First-principles data

Compound, System, Method, d(Mn–N_ring) [Å], Bond length R(Mn–OH) [Å], Shortest Mn–Ow bond distance [Å], Longest Mn–O(H2O) bond [Å]
water-solvated [Mn(CH2N5)(OH)(H2O)4] complex, "distorted octahedral, sextet, ligand bound by 1 ring N; ligand, in any protonation state: 5-aminotetrazolate", B3LYP-D4/C-PCM with no outer waters, 2.181, 2.022, 2.262, 2.454